Calculated properties

Co1 Sn4 [P4/mmm] by r²SCAN -> average volume of cobalt atoms by Bader partitioning 14.5 Å³, average volume of tin atoms by Bader partitioning 25.4 Å³
Ag1 Gd3 Rh2 [P4/mmm] by r²SCAN -> number of electrons in occupied 5d states per Gd atom 2.1, occupied Gd 5d band center relative to the Fermi level -2.38 eV, number of electrons in occupied 4f states per Gd atom 7.1, occupied Gd 4f band center relative to the Fermi level -5.35 eV, number of electrons in occupied 4d states per Rh atom 8.4, occupied Rh 4d band center relative to the Fermi level -2.49 eV
CuAmOS [P4/nmm] by r²SCAN -> reflectivity (450 nm) 27 %, reflectivity (550 nm) 23 %, reflectivity (633 nm) 21 %, reflectivity (650 nm) 20 %
LaScCu2 [P4/mmm] by r²SCAN -> lightness (L*) 76, CIE 1976 a* coordinate 1, b* value 0.00, C* value in CIELAB color space 1